{"formula": "gas-phase reaction Al(CH3CH(CH3)O)(CH3)2 + Si(OCH3)(OSiH3)3 → Al(OSi(OSiH3)3)(CH3CH(CH3)O)(CH3) + C2H6", "case": "second reactant: a molecular model of a methoxy group; surface modeled: silica", "xc": "ωB97M-V//ωB97X-D3(BJ)", "remark": "not checked against measurements; the new group bends back onto the metal, which a surface may not allow", "enthalpy of reaction at 298 K [kJ/mol]": -222.0, "reaction free energy ΔG at 100 °C and 1 bar [kJ/mol]": -181.6, "reaction free energy ΔG at 200 °C and 1 bar [kJ/mol]": -172.2, "reaction free energy ΔG at 300 °C and 1 bar [kJ/mol]": -162.9, "reaction free energy ΔG at 400 °C and 1 bar [kJ/mol]": -153.8}
{"formula": "splitting of chemisorbed CH3C(CH2)NH2 into adsorbed CH2C(CH2)NH2 and a hydrogen adatom on Si-terminated CoSi2(111)", "xc": "rev-vdW-DF2", "remark": "this method missed its lab check", "E_a from the adsorbed reactant [eV]": 0.80, "E_TS relative to the gas-phase reactant [eV]": -0.37}
{"formula": "the gas-phase reaction GaH(NMe2)2 → GaH(NMe2) + NMe2", "xc": "a collision-limit estimate on CCSD(T)//PBE0-D3(BJ)", "remark": "not checked against measurements", "log10 of an upper bound on the high-pressure rate constant in s⁻¹ at 200 °C": -15.9, "log10 of an upper bound on the high-pressure rate constant in s⁻¹ at 300 °C": -9.6, "log10 of an upper bound on the high-pressure rate constant in s⁻¹ at 400 °C": -5.3}
{"formula": "Al-doped tetragonal (P42/nmc) Hf0.5Zr0.5O2 with Al on 6.25% of cation sites and compensating vacancies on 1.56% of O sites", "case": "clamped to the polar phase's (111) plane at 0% biaxial strain, in its own lowest orientation, one quasi-random Hf15Zr15Al2O63 cell", "xc": "r²SCAN+rVV10", "remark": "the tetragonal cell is distorted, and is tetragonal only on average", "mean Born charge of aluminum [e]": 3.22, "mean Born charge of hafnium [e]": 5.17, "mean Born charge of zirconium [e]": 5.32, "mean Born charge of oxygen [e]": -2.60}